First-principles data

When an O atom (neighbours In at 2.07 Å (which has 5 O), In at 2.16 Å (5 O), In at 2.19 Å (6 O)) in amorphous oxide of In and Zn in the atomic ratio 1:2 (quenched structure 6, no defects, broadening of 1 eV, energy axis shifted so the ZnO peak matches experiment) is calculated with r2SCAN with a full core hole (remark: such values missed their lab check; a learned potential made the glass), the rising-edge energy at 0.25 Mb in the O K-edge absorption spectrum is 530.99 eV, the E_centroid (O K-edge XAS, 528–548 eV) is 538.35 eV, the O K-edge XAS peak position (1st of 2 peaks) is 532.4 eV and the O K-edge NEXAFS peak energy (2nd peak out of 2) is 538.6 eV.
When an O atom (neighbours In at 2.00 Å (which has 5 O), In at 2.09 Å (5 O), In at 2.13 Å (6 O)) in amorphous oxide of In and Ga in the atomic ratio 2:1 (quenched structure 7, no defects, broadening of 1 eV, energy axis shifted so the ZnO peak matches experiment) is calculated with LAK with a full core hole on r2SCAN geometries (remark: such values missed their lab check; a learned potential made the glass), the rising-edge energy at 0.25 Mb in the O K-edge absorption spectrum is 531.44 eV, the E_centroid (O K-edge XAS, 528–548 eV) is 538.45 eV, the O K-edge XAS peak position (1st of 2 peaks) is 533.3 eV and the O K-edge NEXAFS peak energy (2nd peak out of 2) is 537.9 eV.
When an O atom (neighbours Ga at 1.86 Å (which has 4 O), Ga at 1.88 Å (4 O), In at 2.07 Å (5 O)) in amorphous 3:2:1 indium-gallium-zinc oxide (quenched structure 2, no defects, broadening of 1 eV, energy axis shifted so the ZnO peak matches experiment) is calculated with r2SCAN with a full core hole (remark: such values missed their lab check; a learned potential made the glass), the rising-edge energy at 0.25 Mb in the O K-edge absorption spectrum is 532.80 eV, the E_centroid (O K-edge XAS, 528–548 eV) is 538.61 eV, the O K-edge XAS peak position (1st of 3 peaks) is 534.7 eV, the O K-edge NEXAFS peak energy (2nd peak out of 3) is 537.2 eV and the O K-edge photoabsorption peak location (no. 3 of 3) is 539.1 eV.
When an O atom (neighbours Zn at 2.07 Å (which has 4 O), In at 2.16 Å (5 O), In at 2.19 Å (6 O), In at 2.33 Å (6 O)) in amorphous oxide of In and Zn in the atomic ratio 5:1 (quenched structure 3, no defects, broadening of 1 eV, energy axis shifted so the ZnO peak matches experiment) is calculated with r2SCAN with half a core hole (remark: such values missed their lab check; a learned potential made the glass), the rising-edge energy at 0.25 Mb in the O K-edge absorption spectrum is 531.57 eV, the E_centroid (O K-edge XAS, 528–548 eV) is 538.13 eV, the O K-edge XAS peak position (1st of 2 peaks) is 534.4 eV and the O K-edge NEXAFS peak energy (2nd peak out of 2) is 539.3 eV.
We ran LAK with a full core hole on r2SCAN geometries on an O atom (neighbours Zn at 1.95 Å (which has 4 O), Ga at 1.96 Å (5 O), Zn at 1.97 Å (4 O), Zn at 2.07 Å (4 O)) in amorphous 3:1:2 indium-gallium-zinc oxide (quenched structure 7, no defects, broadening of 1 eV, energy axis shifted so the ZnO peak matches experiment) (remark: such values missed their lab check; a learned potential made the glass) and found that its rising-edge energy at 0.25 Mb in the O K-edge absorption spectrum is 532.44 eV, its E_centroid (O K-edge XAS, 528–548 eV) is 538.68 eV, its O K-edge XAS peak position (1st of 4 peaks) is 534.3 eV, its O K-edge NEXAFS peak energy (2nd peak out of 4) is 537.9 eV, its O K-edge photoabsorption peak location (no. 3 of 4) is 542.8 eV and its oxygen K-edge absorption peak energy (4th of 4 peaks) is 546.8 eV.
We ran r2SCAN with half a core hole on an O atom (neighbours Ga at 1.88 Å (which has 5 O), Ga at 2.08 Å (5 O), In at 2.17 Å (5 O), In at 2.34 Å (5 O); 1.56 Å from the defect) at an O vacancy (charge +2; the missing O was bonded to 2 In and 1 Ga; nearest metals Ga at 2.0 Å, In at 2.1 Å, In at 2.5 Å, In at 3.0 Å and In at 3.2 Å) in amorphous oxide of In and Ga in the atomic ratio 1:2 (1 eV broadening applied, energy calibrant: measured ZnO peak) (remark: such values missed their lab check; a learned potential made the glass) and found that its rising-edge energy at 0.25 Mb in the O K-edge absorption spectrum is 532.08 eV, its E_centroid (O K-edge XAS, 528–548 eV) is 538.72 eV, its O K-edge XAS peak position (1st of 2 peaks) is 535.4 eV and its O K-edge NEXAFS peak energy (2nd peak out of 2) is 538.7 eV.
We ran LAK with a full core hole on r2SCAN geometries on an O atom (of a hydroxyl; neighbours Ga at 1.91 Å (which has 4 O), In at 2.08 Å (5 O); H at 0.989 Å; 0.99 Å from the defect) at interstitial H (charge +1; as a hydroxyl; nearest metals Ga at 2.4 Å, Ga at 2.5 Å, In at 2.7 Å, Ga at 2.8 Å and In at 3.5 Å) in low-density non-crystalline InGaZnO4 (mass density 5.53 g/cm³) (1 eV broadening applied, energy calibrant: measured ZnO peak) (remark: such values missed their lab check; a learned potential made the glass) and found that its rising-edge energy at 0.25 Mb in the O K-edge absorption spectrum is 533.25 eV, its E_centroid (O K-edge XAS, 528–548 eV) is 539.59 eV, its O K-edge XAS peak position (1st of 2 peaks) is 536.4 eV and its O K-edge NEXAFS peak energy (2nd peak out of 2) is 539.3 eV.
We ran LAK with a full core hole on r2SCAN geometries on an O atom (neighbours Ga at 1.88 Å (which has 5 O), Ga at 1.89 Å (4 O), Zn at 1.95 Å (5 O), Zn at 2.47 Å (5 O)) in amorphous oxide of Ga and Zn in the atomic ratio 1:1 (quenched structure 7, no defects, broadening of 1 eV, energy axis shifted so the ZnO peak matches experiment) (remark: such values missed their lab check; a learned potential made the glass) and found that its rising-edge energy at 0.25 Mb in the O K-edge absorption spectrum is 532.20 eV, its E_centroid (O K-edge XAS, 528–548 eV) is 539.06 eV, its O K-edge XAS peak position (1st of 3 peaks) is 533.9 eV, its O K-edge NEXAFS peak energy (2nd peak out of 3) is 537.4 eV and its O K-edge photoabsorption peak location (no. 3 of 3) is 540.5 eV.
When an O atom (neighbours Ga at 1.82 Å (which has 4 O), Ga at 1.86 Å (5 O), Ga at 2.10 Å (5 O); 2.21 Å from the defect) at an O vacancy (charge +2; the missing O was bonded to 3 Ga; nearest metals Ga at 2.0 Å, Ga at 2.0 Å, Ga at 2.3 Å, Ga at 2.8 Å and Ga at 3.0 Å) in amorphous In-Ga oxide (In:Ga = 1:5) (1 eV broadening, energy scale calibrated to ZnO's measured peak) is calculated with r2SCAN with half a core hole (remark: such values missed their lab check; a learned potential made the glass), the rising-edge energy at 0.25 Mb in the O K-edge absorption spectrum is 531.89 eV, the E_centroid (O K-edge XAS, 528–548 eV) is 539.54 eV, the O K-edge XAS peak position (1st of 4 peaks) is 534.9 eV, the O K-edge NEXAFS peak energy (2nd peak out of 4) is 538.9 eV, the O K-edge photoabsorption peak location (no. 3 of 4) is 541.8 eV and the oxygen K-edge absorption peak energy (4th of 4 peaks) is 545.5 eV.
We ran LAK with a full core hole on r2SCAN geometries on an O atom (neighbours Ga at 1.86 Å (which has 4 O), Ga at 1.90 Å (5 O), Ga at 2.13 Å (5 O), Zn at 2.15 Å (3 O); 3.45 Å from the defect) at an O vacancy (charge 0; the missing O was bonded to 2 Ga and 1 Zn; nearest metals Zn at 1.6 Å, Ga at 1.7 Å, Ga at 1.7 Å, Ga at 3.2 Å and Ga at 3.7 Å) in amorphous oxide of Ga and Zn in the atomic ratio 5:1 (1 eV broadening applied, energy calibrant: measured ZnO peak) (remark: such values missed their lab check; a learned potential made the glass) and found that its rising-edge energy at 0.25 Mb in the O K-edge absorption spectrum is 532.43 eV, its E_centroid (O K-edge XAS, 528–548 eV) is 539.17 eV, its O K-edge XAS peak position (1st of 2 peaks) is 535.0 eV and its O K-edge NEXAFS peak energy (2nd peak out of 2) is 541.4 eV.
We ran LAK with a full core hole on r2SCAN geometries on an O atom (neighbours Ga at 1.84 Å (which has 4 O), Ga at 1.96 Å (5 O), In at 2.11 Å (5 O)) in amorphous 1:4:1 indium-gallium-zinc oxide (quenched structure 3, no defects, broadening of 1 eV, energy axis shifted so the ZnO peak matches experiment) (remark: such values missed their lab check; a learned potential made the glass) and found that its rising-edge energy at 0.25 Mb in the O K-edge absorption spectrum is 532.17 eV, its E_centroid (O K-edge XAS, 528–548 eV) is 538.64 eV, its O K-edge XAS peak position (1st of 2 peaks) is 533.9 eV and its O K-edge NEXAFS peak energy (2nd peak out of 2) is 538.7 eV.
When an O atom (neighbours Ga at 1.91 Å (which has 5 O), In at 2.05 Å (5 O), In at 2.05 Å (5 O)) in amorphous In-Ga-Zn oxide (In:Ga:Zn = 2:3:1) (defect-free, quenched sample 4, 1 eV broadening, energy scale calibrated to ZnO's measured peak) is calculated with LAK with a full core hole on r2SCAN geometries (remark: such values missed their lab check; a learned potential made the glass), the rising-edge energy at 0.25 Mb in the O K-edge absorption spectrum is 531.64 eV, the E_centroid (O K-edge XAS, 528–548 eV) is 538.55 eV, the O K-edge XAS peak position (1st of 3 peaks) is 533.4 eV, the O K-edge NEXAFS peak energy (2nd peak out of 3) is 538.9 eV and the O K-edge photoabsorption peak location (no. 3 of 3) is 546.5 eV.
When an O atom (neighbours Zn at 1.91 Å (which has 4 O), Zn at 1.98 Å (4 O), In at 2.20 Å (5 O), In at 2.39 Å (6 O); 2.67 Å from the defect) at an O vacancy (charge +2; the missing O was bonded to 3 In and 1 Zn; nearest metals In at 2.2 Å, In at 2.6 Å, Zn at 2.7 Å, In at 2.7 Å and In at 3.3 Å) in amorphous 2:1:1 indium-gallium-zinc oxide (1 eV broadening applied, energy calibrant: measured ZnO peak) is calculated with LAK with a full core hole on r2SCAN geometries (remark: such values missed their lab check; a learned potential made the glass; includes a lasting rearrangement of the glass), the rising-edge energy at 0.25 Mb in the O K-edge absorption spectrum is 531.55 eV, the E_centroid (O K-edge XAS, 528–548 eV) is 538.29 eV, the O K-edge XAS peak position (1st of 4 peaks) is 534.3 eV, the O K-edge NEXAFS peak energy (2nd peak out of 4) is 539.0 eV, the O K-edge photoabsorption peak location (no. 3 of 4) is 544.4 eV and the oxygen K-edge absorption peak energy (4th of 4 peaks) is 546.6 eV.
When an O atom (neighbours In at 2.00 Å (which has 5 O), In at 2.12 Å (5 O), In at 2.15 Å (6 O)) in amorphous 4:1:1 indium-gallium-zinc oxide (quenched structure 6, no defects, broadening of 1 eV, energy axis shifted so the ZnO peak matches experiment) is calculated with r2SCAN with half a core hole (remark: such values missed their lab check; a learned potential made the glass), the rising-edge energy at 0.25 Mb in the O K-edge absorption spectrum is 530.95 eV, the E_centroid (O K-edge XAS, 528–548 eV) is 538.64 eV, the O K-edge XAS peak position (1st of 4 peaks) is 533.0 eV, the O K-edge NEXAFS peak energy (2nd peak out of 4) is 535.5 eV, the O K-edge photoabsorption peak location (no. 3 of 4) is 538.3 eV and the oxygen K-edge absorption peak energy (4th of 4 peaks) is 545.7 eV.
When an O atom (neighbours Zn at 1.96 Å (which has 4 O), In at 2.11 Å (5 O), In at 2.17 Å (4 O), In at 2.37 Å (6 O); 2.52 Å from the defect) at an O vacancy (charge +2; the missing O was bonded to 4 In; nearest metals In at 2.2 Å, In at 2.3 Å, In at 2.4 Å, In at 2.8 Å and Zn at 3.2 Å) in amorphous oxide of In and Zn in the atomic ratio 1:1 (1 eV broadening applied, energy calibrant: measured ZnO peak) is calculated with r2SCAN with a full core hole (remark: such values missed their lab check; a learned potential made the glass), the rising-edge energy at 0.25 Mb in the O K-edge absorption spectrum is 531.52 eV, the E_centroid (O K-edge XAS, 528–548 eV) is 537.90 eV, the O K-edge XAS peak position (1st of 3 peaks) is 534.1 eV, the O K-edge NEXAFS peak energy (2nd peak out of 3) is 536.3 eV and the O K-edge photoabsorption peak location (no. 3 of 3) is 540.6 eV.
When an O atom (neighbours Zn at 1.97 Å (which has 4 O), Zn at 2.07 Å (5 O), In at 2.13 Å (6 O), In at 2.29 Å (6 O)) in amorphous 1:1:2 indium-gallium-zinc oxide (quenched structure 8, no defects, broadening of 1 eV, energy axis shifted so the ZnO peak matches experiment) is calculated with LAK with a full core hole on r2SCAN geometries (remark: such values missed their lab check; a learned potential made the glass), the rising-edge energy at 0.25 Mb in the O K-edge absorption spectrum is 531.70 eV, the E_centroid (O K-edge XAS, 528–548 eV) is 538.23 eV, the O K-edge XAS peak position (1st of 3 peaks) is 533.4 eV, the O K-edge NEXAFS peak energy (2nd peak out of 3) is 537.4 eV and the O K-edge photoabsorption peak location (no. 3 of 3) is 546.3 eV.